| crystal | space group | method | resistivity at 300 K [μΩ cm] |
|---|---|---|---|
| NbRhPtCu | I-4m2 | DFT (r2SCAN) | 10.0 |